Simulation summary

Compound & Symmetry & System & Functional & Remark & Result \\
\hline
yttrium scandium antimonide Y$_{3}$Sc$_{2}$Sb$_{3}$ & P6$_{3}$/mcm & - & HSE06 & - & density of states within about 0.4 eV of the Fermi level 0.606 states/eV per atom \\
ReOF$_{2}$ & C2/m & - & LDA & doubtful: it includes the strain energy of another functional's geometry & energy of formation -2.02 eV/atom \\
titanium zinc germanide Ti$_{4}$ZnGe$_{7}$ & I$\bar{4}$m2 & - & LDA & doubtful: it includes the strain energy of another functional's geometry & energy of formation -0.50 eV/atom \\
GaAl$_{5}$As$_{4}$Sb$_{2}$ & P3m1 & neutral Sb$_{As}$ (site 3 of 4), 48-atom supercell, referenced to the pure elements & HSE06 & doubtful: it includes the strain energy of another functional's geometry & defect formation energy 0.80 eV \\
ordered Cs$_{2}$Te$_{1.5}$Se$_{1.5}$ & P1 & - & mBJ & - & mean electron mass 0.52 m_e \\
(110) ordered Hf$_{0.5}$Ti$_{0.5}$Ge$_{2}$ surface & C2/m & film thickness 5.9 Å & optB88-vdW & doubtful: it includes the strain energy of another functional's geometry & surface energy 1.15 J/m2 \\
Ta2WMo & F-43m & Ag substituting for Mo, 1 in 8 & HISS & - & density of states within about 0.4 eV of the Fermi level 0.584 states/eV per atom \\
copper manganese selenide Cu$_{4}$MnSe$_{4}$ & I$\bar{4}$2m & - & optPBE-vdW & - & density of states within about 0.2 eV of the Fermi level 0.390 states/eV per atom; spin polarisation near the Fermi level 81.46 %; largest spin moment on one atom 3.363 μB \\
ordered LaRh$_{2}$Ge$_{1.5}$Si$_{0.5}$ & P$\bar{4}$m2 & neutral Ge$_{Rh}$ (site 1 of 3), 40-atom supercell, referenced to the pure elements & r2SCAN & - & defect formation energy 1.68 eV \\
SrMgGaGe2 & I-4m2 & neutral Mg vacancy, 25-atom cell, from the pure elements & r2SCAN+rVV10 & - & defect formation energy 1.24 eV \\
Ta3MoN4 & P2/m & (110) surface, 10.0 Å film & HSE06 & - & calculated band gap 0.00 eV \\
Ag$_{4}$Al$_{7}$ intermetallic & P1 & neutral Al$_{Ag}$ (site 3 of 4), 33-site supercell & LDA & - & density of states within about 0.4 eV of the Fermi level 0.312 states/eV per atom \\